First-principles data

Crystal, Symmetry, Method, Result
YPS, "P21/m, no. 11", r²SCAN+rVV10, atomic volume 19 A^3/atom
NaAuS, Cmcm, HSE06, ΔEf -0.7 eV per atom